trigonal ordered HgS0.5Se0.5 (P3m1) was studied in Stillinger-Weber (force field), where its lowest zone-centre optic mode frequency (negative when imaginary) equals 23.61 cm-1.

Within PBE, antifluorite Mg2Sn (strained +3% in shear between [001] and [110]) is found to have a lowest zone-centre optic mode frequency (negative when imaginary) of 176.3 cm-1.

Within non-SCC DFTB+LJ (tight binding), a freestanding sheet of MoS2 (biaxial in-plane strain ε = +3.6%) is found to have a lowest zone-centre optic mode frequency (negative when imaginary) of 475.7 cm-1.

trigonal LaLuO3 (P3m1) (-0.75% axial strain in the [11-20] direction) was studied in PBEsol, where its lowest zone-centre optic mode frequency (negative when imaginary) equals 99.63 cm-1.